First-principles data

| Formula | Space group | Functional | ΔE relative to P63/mmc [meV per atom] |
|---|---|---|---|
| w-BN | P63mc | LDA | -47.49 |